Simulation summary

With rVV10, we obtain for a neutral Se vacancy (site 1 of 6) in TaPt3Se6Te2 [P3m1] (36-atom cell) a density of states within about 0.4 eV of the Fermi energy of 0.412 states/eV per atom.
Calculations on a (11-20) slab of Hf3N4 [R-3m] (thickness t = 5.1 Å) with PBEsol yield an E_surf of 2.58 J/m².
Calculations on a substitutional rhenium impurity at the germanium site in Zr3GeO8 [I-42m] (1 out of 4) with DD-r²SCANH (remark: doubtful) yield a computed widest DOS gap near the Fermi level EF of 2.394 eV.
With HSE06, we obtain for Pt substituting for Pd in PdCu3N [Pm-3m] (1 in 8) a density of states within about 0.4 eV of the Fermi energy of 0.061 states/eV per atom.
With r²SCAN, we obtain for W6Si3CN2 [P2] a density of states within about 0.4 eV of the Fermi energy of 0.383 states/eV per atom, a GH of 105.2 GPa, an E_VRH of 279.2 GPa, a mixing energy relative to W2SiN and W2SiC in the Pmm2 structure of -11.93 meV atom⁻¹, a Hill-averaged Poisson ratio of 0.328 and a longitudinal acoustic velocity (polycrystalline average) of 5.588 km s⁻¹.
Calculations on Sr2Cu2In2Se3S3 [Cm] with HSE06 yield a computed electronic band gap of 1.26 eV.
Calculations on Hg4ZnS5 [I-4m2] with SevenNet-0+D3(BJ) (machine-learned potential) (remark: without LO-TO splitting) yield a highest-frequency Γ mode without LO–TO splitting of 278 1/cm.
Calculations on a neutral Li interstitial in Li2MgCdBi2 [P-4m2] (24-atom cell, from the pure elements) with PBEsol (remark: doubtful) yield a defect formation enthalpy ΔHf of -0.16 eV.
Calculations on a (010) slab of SrYAuSe3 (with a thickness of about 8 Å, orientation given in the ordered crystal's own axes) with HISS+SOC yield an E_vac − E_VBM of 6.40 eV.
With optB88-vdW, we obtain for a substitutional gold impurity at the niobium site in MAX-phase Nb2GaC (1 out of 16) a density of states within about 0.4 eV of the Fermi energy of 0.428 states/eV per atom.
Calculations on neutral antisite cadmium on the zinc sublattice in Cd2HgZnTe4 [Pmm2] (32-atom cell, μi = μi(pure element)) with LDA (remark: doubtful: it includes the strain energy of another functional's geometry) yield a defect formation enthalpy ΔHf of -0.09 eV.
With EAM (force field), we obtain for the (110) surface of TiTaWAl [F-43m] (9.0 Å film) an E_surf of 1.58 J/m².
With r²SCAN, we obtain for the (100) surface of ScRu2P2 [I4/mmm] (7.9 Å film) a mean nearest-neighbour (NN) spacing of 2.390 Å, a film thickness (nucleus to nucleus) of 6.162 Å and a shortest interatomic contact of 2.248 Å.
Calculations on a neutral vacancy on the silver sublattice in Mg3AgIn [Pm-3m] (30-atom simulation cell) with HSE06 yield a density of states within about 0.4 eV of the Fermi energy of 0.295 states/eV per atom.
With r²SCAN, we obtain for a substitutional lead impurity at the titanium site in L12 TiAl3 [Pm-3m] (25% Pb-doped) a unit-cell parameter a of 4.050 Å, an average distance from the dopant site to its 12 nearest neighbors of 2.944 Å and a change in cell volume per atom of 7.342 %.
Calculations on a substitutional arsenic impurity at the tellurium site (next to 2 Hg and 2 Zn) in Hg2Zn2SeTe3 [P-4m2] (1 out of 12) with PBEsol yield a ΔE_sub of 0.79 eV.